First-principles data

When K2NaNbO4 in I-4 is calculated with r2SCAN meta-GGA, the heat of formation is -2.38 eV per atom. When LaSc4Pd5 in No. 123 is calculated with r2SCAN meta-GGA, the heat of formation is -0.88 eV per atom. When ordered Cs0.625Rb0.375Cl in No. 166 is calculated with r2SCAN+rVV10, the heat of formation is -2.29 eV per atom. When Ca2IrPtAl4 in No. 38 is calculated with r2SCAN meta-GGA, the heat of formation is -0.85 eV per atom. When Sr2PtSn2 in C2/m is calculated with r2SCAN meta-GGA, the heat of formation is -0.86 eV per atom. We ran r2SCAN meta-GGA on Sc2Rh5SnGe2 in No. 127 and found that its heat of formation is -0.82 eV per atom. When CaLaPS in No. 160 is calculated with r2SCAN+rVV10, the heat of formation is -2.08 eV per atom. We ran r2SCAN meta-GGA on Li2Hg2TeO6 in No. 12 and found that its heat of formation is -1.19 eV per atom. We ran r2SCAN meta-GGA on CaHf(AsO4)2 in No. 119 and found that its heat of formation is -2.38 eV per atom. When Sc3US6 in P21/m is calculated with r2SCAN meta-GGA, the heat of formation is -2.13 eV per atom. We ran r2SCAN+U on Ba2Mn(BO3)2 in C2/m and found that its heat of formation is -2.90 eV per atom. When Cs3KSb2O5 in Cm is calculated with r2SCAN+rVV10, the heat of formation is -1.69 eV per atom. We ran r2SCAN meta-GGA on Eu2Zn2As3 in No. 12 and found that its heat of formation is -0.98 eV per atom. When C2H4CdIN5 in No. 14 is calculated with r2SCAN+rVV10, the heat of formation is -0.21 eV per atom. We ran r2SCAN meta-GGA on ZnScInS3 in No. 63 and found that its heat of formation is -1.27 eV per atom. When Zr6FeGa2 in P-62m is calculated with r2SCAN meta-GGA, the heat of formation is -0.35 eV per atom. When Sc6Ru5Ag in No. 71 is calculated with r2SCAN meta-GGA, the heat of formation is -0.56 eV per atom. We ran r2SCAN+rVV10 on KCdSnBr5 in C2/c and found that its heat of formation is -1.14 eV per atom. When Na3Tl3PbCl8 in No. 166 is calculated with r2SCAN+rVV10, the heat of formation is -1.59 eV per atom. When Y12Ni5Al in No. 71 is calculated with r2SCAN meta-GGA, the heat of formation is -0.28 eV per atom. We ran r2SCAN meta-GGA on Sc8AlC4 in No. 87 and found that its heat of formation is -0.54 eV per atom. When KHgMn2Cl8 in No. 2 is calculated with r2SCAN+U+rVV10, the heat of formation is -1.32 eV per atom. We ran r2SCAN meta-GGA on Ca6ZnAl in No. 139 and found that its heat of formation is -0.12 eV per atom. When Cu3Zn2 in No. 43 is calculated with r2SCAN meta-GGA, the heat of formation is -0.08 eV per atom.